formula; symmetry; case; theory; remark; result
GaIn3PAs3; #160; +3% uniaxial strain along [11-20], other dimensions held; LAK; -; calculated energy gap 0.24 eV
ZnCdO2; #156; -; MACE-MPA-0 (machine-learned potential); without LO-TO splitting; ω_max(Γ) 512 cm⁻¹
ZrSi3O8; #12; -; CHGNet 0.3.0 (machine-learned potential); -; volume per atom 9.2 Å^3/atom
ZnMg3O4; #221; -4.5% uniaxial strain along [111], other dimensions held; PET-OMat-S (machine-learned potential); -; "energy relative to the unstrained structure 20.59 meV per atom; longitudinal stress in uniaxial tension (+) or compression (−) -15.27 GPa"
GeScInS4; #160; -; DFT (LDA); -; ΔHf -1.06 eV per atom
VMoSeTe3; #156; -; DFT-PBE; -; magnetic moment per atom 0.15 μB per atom
Al2LaRbAs2; #6; -; PBE+D4; -; ΔHf -0.39 eV per atom
sodium disilicate; #37; +1% biaxial strain in the (001) plane; DFT-r2SCAN; -; "d_max from O to its first coordination shell 1.648 Å; perpendicular strain ε⊥ along the (001) normal -0.623 %"
lead zirconate; #38; -3% biaxial strain in the (100) plane; PET-MAD-S 1.6 (machine-learned potential); -; lowest optical-branch frequency at the BZ center (negative for an imaginary mode) -114.0 cm⁻¹
GaInSe2; -; nanosheet; HSE06@PBE; -; calculated energy gap 2.47 eV
Ni5Pt; #10; -; DFT-r2SCAN; doubtful: it includes the strain energy of another functional's geometry; ΔHf -0.02 eV per atom
Cd5Mg3Se2Te6; #160; -; PET-OMat-S (machine-learned potential); without LO-TO splitting; ω_max(Γ) 263 cm⁻¹